Task: estimate the ωB97X-D3(BJ) result for the exchange reaction Zn(CH₃)₂(g) + BH₃(g) → ZnH(CH₃)(g) + BH₂CH₃(g).
Answer: length of the first reactant's zinc–carbon bond undergoing reaction 1.94 angstrom, Zn-C Mayer BO (reacting bond, reactant 1) 1.01, Zn partial charge in the first reactant (Hirshfeld scheme) 0.48 e, B–H interatomic distance for the bond undergoing reaction in the second reactant 1.20 angstrom, MBO(B–H) for the reacting bond in the second reactant 0.98 and net atomic charge of B in the second reactant from Hirshfeld analysis 0.18 e

Q: What does ωB97X-D3(BJ) give for the reactant complex of the gas-phase ligand exchange Ni(CH2CHCH2)Cp + Zn(C2H5)2 → Ni(C2H5)Cp + Zn(CH2CHCH2)(C2H5) (2S+1 = 1)?
A: The d(Zn–C) for the bond formed by the reaction is 3.01 angstrom and the Mayer bond index of the Zn-C bond that the reaction creates is 0.04.

Task: estimate the ωB97X-D3(BJ) result for the transition state of the gas-phase ligand exchange SiH(CH3)3 + Zn(C2H5)2 → SiH(CH2CH3)(CH3)2 + Zn(C2H5)(CH3) (singlet path).
Answer: bond-forming Zn···C distance 2.24 angstrom and Mayer bond index for the forming Zn-C bond 0.41

Task: estimate the ωB97X-D3(BJ) result for gaseous ZnMe(NSi2H6) (name: (disilylamido)(methyl)zinc).
Answer: internuclear separation R(Zn–C) 1.927 angstrom, internuclear separation R(Zn–N) 1.837 angstrom and C–Zn–N valence angle 180 °

Q: What does ωB97X-D3(BJ) give for gaseous ZnCp⁺ (singlet, cation of: (cyclopentadienyl)zinc)?
A: The center-to-ligand Zn-C separation is 2.143 angstrom.

Task: estimate the ωB97X-D3(BJ) result for an intermediate minimum on the potential energy surface for the gas-phase ligand exchange B(CH₃)₃ + Zn(C₂H₅)₂ → B(CH₂CH₃)(CH₃)₂ + Zn(C₂H₅)(CH₃) (S = 0, new bonds formed and old bonds not yet broken).
Answer: d(Zn–C) for the bond formed by the reaction 2.27 angstrom and Mayer bond index of the Zn-C bond that the reaction creates 0.30

Q: What does ωB97X-D3(BJ) give for gaseous ZnMe(NiPr2) (name: (diisopropylamido)(methyl)zinc)?
A: The center-to-ligand Zn-C separation is 1.933 angstrom, the internuclear separation R(Zn–N) is 1.827 angstrom and the C–Zn–N valence angle is 180 °.

Q: What does ωB97X-D3(BJ) give for gaseous ZnMe(NHtBu)⁻ (doublet, anion of: (tert-butylamido)(methyl)zinc) (remark: the ion is at best metastable)?
A: The center-to-ligand Zn-C separation is 2.014 angstrom, the internuclear separation R(Zn–N) is 1.915 angstrom and the C–Zn–N valence angle is 135 °.

Task: estimate the PBE0-D3(BJ) result for gaseous ZnMe(OAc).
Answer: Zn-C internuclear separation (center-ligand) 1.920 angstrom, shortest center-to-ligand Zn-O distance 2.033 angstrom, largest Zn-O separation between central Zn and a ligand O 2.036 angstrom, intrinsic atomic orbital (IAO) charge of the central Zn atom 1.30 e and net Bader charge on the Zn center 1.05 e

Task: estimate the PBE0-D3(BJ) result for gaseous [Zn(tBu)2]2.
Answer: Zn-C internuclear separation (center-ligand) 1.975 angstrom, intrinsic atomic orbital (IAO) charge of the central Zn atom 1.10 e, net Bader charge on the Zn center 0.78 e and internuclear distance between the central atoms 3.195 angstrom

Q: What does PBE0-D3(BJ) give for gaseous Zn(CH2Ph)Cl?
A: The Zn-C internuclear separation (center-ligand) is 1.930 angstrom, the Zn-Cl internuclear separation (center-ligand) is 2.090 angstrom, the intrinsic atomic orbital (IAO) charge of the central Zn atom is 1.23 e and the net Bader charge on the Zn center is 0.93 e.

Task: estimate the ωB97X-D3(BJ) result for gaseous ZnMe(SMe)⁺ (doublet, cation of: (methanethiolato)(methyl)zinc).
Answer: center-to-ligand Zn-C separation 1.917 angstrom, internuclear separation R(Zn–S) 2.324 angstrom and C–Zn–S valence angle 179 °

Q: What does PBE0-D3(BJ) give for gaseous [ZnMe(SMe)]2?
A: The Zn-C internuclear separation (center-ligand) is 1.944 angstrom, the Zn-S internuclear separation (center-ligand) is 2.349 angstrom, the intrinsic atomic orbital (IAO) charge of the central Zn atom is 1.22 e, the net Bader charge on the Zn center is 0.87 e and the internuclear distance between the central atoms is 3.007 angstrom.

Q: What does ωB97X-D3(BJ) give for Zn(C₂H₅)₂ + HI → Zn(C₂H₅)I + C₂H₆ (gas-phase protonolysis)?
A: The length of the first reactant's zinc–carbon bond undergoing reaction is 1.96 angstrom, the Zn-C Mayer BO (reacting bond, reactant 1) is 0.97, the Zn partial charge in the first reactant (Hirshfeld scheme) is 0.48 e, the H–I interatomic distance for the bond undergoing reaction in the second reactant is 1.61 angstrom and the MBO(H–I) for the reacting bond in the second reactant is 0.99.

Task: estimate the ωB97X-D3(BJ) result for gaseous ZnEt(NCO) (name: ethyl(isocyanato)zinc).
Answer: center-to-ligand Zn-C separation 1.931 angstrom, internuclear separation R(Zn–N) 1.810 angstrom and C–Zn–N valence angle 180 °

Task: estimate the ωB97X-D3(BJ) result for the product complex of the gas-phase ligand exchange Al(CH3CH(CH3)O)(CH3)2 + Zn(C2H5)2 → Al(CH3CH(CH3)O)(C2H5)(CH3) + Zn(C2H5)(CH3) (2S+1 = 1).
Answer: d(Zn–C) for the bond formed by the reaction 2.15 angstrom and Mayer bond index of the Zn-C bond that the reaction creates 0.59